Simulation summary

Compound  Space group  Functional  Remark  Result
cubic silver  #229  DFT-PBE  -  mean magnitude of the group velocity on the Fermi surface 13.61 10⁵ m/s; c11 81.89 GPa; c12 90.73 GPa; c44 52.11 GPa
L12 InAg3  -  WC  -  mean magnitude of the group velocity on the Fermi surface 12.17 10⁵ m/s
hexagonal close-packed palladium  -  DFT-PBEsol  doubtful  mean magnitude of the group velocity on the Fermi surface 2.334 10⁵ m/s
cubic Ga3Te  #225  PW91  doubtful  mean magnitude of the group velocity on the Fermi surface 8.243 10⁵ m/s